DFT results

Q: What does r2SCAN on HSE06 geometries give for the Lu–Ti complex (Lu_Hf–Ti_Hf) in monoclinic HfO₂ in P2₁/c (charge 0, spin 1/2, about C1 symmetry, nucleus: O with 3 Hf at 2.04 to 2.15 Å, 2.74 Å from the atom with the most spin)?
A: The ¹⁷O quadrupolar coupling constant CQ is 0.90 MHz and the integrated spin magnetization in the atom's Voronoi volume is 0.051 electrons.

Q: What does r2SCAN on HSE06 geometries give for the Al–F complex (Al_Zr–F_O) in baddeleyite (ZrO₂) (charge +1, spin 1/2, on the O site with 3 Zr at a mean 2.09 Å, about C1 symmetry, nucleus: O with 1 Al at 1.93 Å and 3 Zr at 2.24 to 2.77 Å, 2.38 Å from the atom with the most spin) (remark: a lower, rearranged state exists)?
A: The ¹⁷O quadrupolar coupling constant CQ is -3.43 MHz and the integrated spin magnetization in the atom's Voronoi volume is 0.219 electrons.

Q: What does PBEsol on HSE06 geometries give for an Ir-on-Al substitution (Ir_Al) in alpha-Al₂O₃ in R3̄c (charge +2, spin 1, about C1 symmetry, nucleus: O with 3 Al at 1.88 to 2.04 Å and 1 Ir at 1.95 Å, 1.95 Å from the atom with the most spin) (remark: the sign means little, as η is near 1)?
A: The ¹⁷O quadrupolar coupling constant CQ is -4.86 MHz.

Q: What does r2SCAN on HSE06 geometries give for As on Ge's site next to a vacancy of Ge in rutile GeO2 in P42/mnm (charge -2, spin 1/2, about C1 symmetry, nucleus: O with 3 Ge at 1.87 to 1.92 Å, 2.65 Å from the atom with the most spin)?
A: The ¹⁷O quadrupolar coupling constant CQ is 7.28 MHz and the integrated spin magnetization in the atom's Voronoi volume is 0.025 electrons.